Simulation summary

| Formula | Symmetry | System | experiment | Functional | Result |
|---|---|---|---|---|---|
| rocksalt tin telluride | - | biaxially strained by +2% in the (001) plane | unstrained SnTe (Fm-3m): density 6.5 g/cm³ | DFT-PBEsol | theoretical density 6.356 g/cm³; avg. NN distance r_NN 3.136 Å; shortest Sn–neighbor distance in the first coordination shell 3.136 Å; maximum first-shell Sn–neighbour separation r_max 3.203 Å; strain along the (001) plane normal -0.153 % |
| zinc metavanadate | C2 | at 10 GPa | ZnV2O6 (C2) at ambient pressure: density 4350 kg/m³ | DFT-PBEsol | theoretical density 4.837 g/cm³; avg. NN distance r_NN 1.732 Å; shortest Zn–neighbor distance in the first coordination shell 1.911 Å; maximum first-shell Zn–neighbour separation r_max 2.163 Å; dilatation ΔV/V -24.06 % |
| Li2PbAl | P4/mmm | - | - | DFT-PBE | theoretical density 5.384 g/cm³; avg. NN distance r_NN 2.918 Å; average distance from the Al site to its 8 nearest neighbors 2.918 Å |
| B3 magnesium telluride | - | - | a = 6.42 Å (zincblende); MgTe (wurtzite, P63mc): density 3.85 g/cm³ | DFT-PBE | theoretical density 3.664 g/cm³; avg. NN distance r_NN 2.817 Å; lattice parameter a 6.506 Å; average distance from the Te site to its 4 nearest neighbors 2.817 Å |
| SnGe2O6 | C222 | - | - | DFT-PBEsol | theoretical density 3.628 g/cm³; avg. NN distance r_NN 1.759 Å; lattice parameter a 5.492 Å; cell length b 9.794 Å; c 6.126 Å; average distance from the Ge site to its 4 nearest neighbors 1.737 Å |
| lithium bismuthate | R-3 | - | - | DFT-PBEsol | theoretical density 7.042 g/cm³; avg. NN distance r_NN 2.098 Å; lattice parameter a 5.467 Å; min. NN distance for Bi 2.098 Å |
| Pb2TiZrO6 | Amm2 | - | - | DFT-PBEsol | theoretical density 8.033 g/cm³; avg. NN distance r_NN 2.034 Å; lattice parameter a 4.012 Å; cell length b 7.996 Å; c 8.372 Å; average distance from the Zr site to its 6 nearest neighbors 2.090 Å |
| BaSrHfSnO6 | Pmmm | - | - | DFT-PBE | theoretical density 7.139 g/cm³; avg. NN distance r_NN 2.247 Å; lattice parameter a 4.173 Å; cell length b 5.862 Å; c 5.878 Å; average distance from the Sn site to its 6 nearest neighbors 2.078 Å |
| Rb2Y2S3O | Pm | - | - | DFT-r2SCAN | theoretical density 3.786 g/cm³; avg. NN distance r_NN 2.684 Å; lattice parameter a 6.777 Å; cell length b 3.907 Å; c 7.979 Å; ∠(a, c) of the conventional cell 106.9 degrees |
| AuAg9InBi | Pm | - | - | DFT-PBEsol | theoretical density 11.46 g/cm³; avg. NN distance r_NN 2.874 Å; lattice parameter a 5.939 Å; cell length b 4.085 Å; c 9.374 Å; ∠(a, c) of the conventional cell 108.2 degrees |
| KZn4SbO3 | P-6m2 | - | - | DFT-PBE | theoretical density 4.669 g/cm³; avg. NN distance r_NN 2.153 Å; lattice parameter a 6.533 Å; c 4.525 Å; average distance from the Sb site to its 6 nearest neighbors 2.826 Å |
| LaGdB12 | Fm-3m | +1% strain applied along the [110] axis | - | DFT-PBEsol | theoretical density 5.069 g/cm³; avg. NN distance r_NN 1.836 Å; shortest B–neighbor distance in the first coordination shell 1.637 Å; maximum first-shell B–neighbour separation r_max 1.754 Å; mean strain normal to the load axis -0.285 % |